DFT results

## HfNi4Ga [F-43m], (111) surface, slab: large
learned potential, on a structure that it relaxed and DFT didn't results
E_ads(H) from an ML potential on its own relaxed geometry without DFT relaxation: -0.80 eV
E_ads(N) from an ML potential on its own relaxed geometry without DFT relaxation: -0.43 eV
E_ads(H) − E_ads(N) from an MLIP (MLIP-relaxed structure, no DFT relaxation): -0.37 eV